otherwise H-covered Si(001)-2×1 with rebonded SB steps, reaction AsH2* + H* → AsH* + H2(g) (elimination from an adsorbed fragment; the group's H leaves with the other site's H) at two neighbouring rebonded atoms at a step's foot (Si-AsH2 and Si-H), 4.73 nm² cell by rev-vdW-DF2//r²SCAN+rVV10 (remark: not checked against measurements; a spin crossing wasn't calculated; the path's product lies well above the lowest) -> reverse barrier from the adsorbed products 0.02 eV